Simulation summary

La3Ag5Zn6 (C2/m), neutral Ag-on-La antisite (17-fold site), 28-atom cell, from the pure elements / LDA (remark: doubtful: it includes the strain energy of another functional's geometry) / defect formation energy 2.67 eV
rhombohedral SrHgO₂ (R-3m, rhombohedral), Bi_Hg, 1 in 7 / MS1 (remark: doubtful: it includes the strain energy of another functional's geometry) / substitution energy 0.61 eV
tetragonal HfTi₄N₄ (I4/m, tetragonal), V_Ti⁰, 36-atom cell / PBEsol / density of states within about 0.4 eV of the Fermi level 0.404 states/eV per atom
tetragonal ZrTiAg (P4/nmm, tetragonal), (1 0 0) slab, 10.4 Å film / PBEsol / work function 3.61 eV
cubic SrCaGe (F-43m, cubic), Na_Ca, 1 in 8 / SCAN+rVV10 / largest spin moment on one atom 0.083 μB
orthorhombic PtAgF₄ (Fmmm, orthorhombic), Hg_Ag, 1 in 4 / PBEsol / lattice constant a 8.038 Å / lattice constant b 8.063 Å / lattice constant c 10.48 Å / mean distance from the doped site to its 8 nearest neighbours 2.412 Å / change in volume per atom 0.664 %
Ta₄Au, (001) surface slab, about 11 Å thick ({110} on the underlying cubic axes), with V for the outermost Ta / BLYP / work function 3.97 eV
monoclinic TaIrO₄ (C2/m, monoclinic), Ir_Ta⁰, 48-atom cell / TM (remark: doubtful: the moment doesn't fit the electron count, so bands are partly filled on this k-mesh) / net spin moment of the cell 0.672 μB / largest spin moment on one atom 0.232 μB
tetragonal Sc₄TiSb₅ (I4/mmm, tetragonal) / HSE06 / density of states within about 0.2 eV of the Fermi level 0.275 states/eV per atom
rock-salt InAs (Fm-3m, cubic) / r²SCAN / lattice constant a 5.686 Å
tetragonal TaPt₂ (I4/mmm, tetragonal) / HSE06 / density of states within about 0.2 eV of the Fermi level 0.303 states/eV per atom / mean Fermi velocity 6.468 10⁵ m/s
orthorhombic Ti₃TaNb₂Ge₄ (Amm2, orthorhombic) / PBEsol / density of states within about 0.4 eV of the Fermi level 0.444 states/eV per atom / energy of mixing from Ti3Ta3Ge4 and Ti3Nb3Ge4 in the Amm2 structure 7.438 meV/atom